HSE06+D3 gives Cu2BeGeTe4 (space group I-4) a magnetization M of 0.00 μB/atom. r2SCAN gives monoclinic Hf₂Ti₂C₃ (space group C2/m, #12) a magnetization M of 0.00 μB/atom. r2SCAN predicts that tetragonal Sc₂IrGa (space group P4/mmm, #123) has a magnetization M of 0.00 μB/atom. r²SCANh gives Ga8O5(BO4)(BO3)3 (space group Cm) a magnetization M of 0.00 μB/atom. r2SCAN predicts that orthorhombic Ba₄InSbO₈ (space group Cmmm, #65) has a magnetization M of 0.00 μB/atom. r²SCAN+U gives monoclinic KBaGdMo₃O₁₂ (space group C2, #5) (remark: the magnetic order is undecided) a magnetization M of 0.00 μB/atom. r2SCAN gives tetragonal silver indium sulfide a magnetization M of 0.00 μB/atom. r2SCAN gives orthorhombic KNdCdTe₃ (space group Cmcm, #63) (remark: 4f moments left out) a magnetization M of 0.00 μB/atom.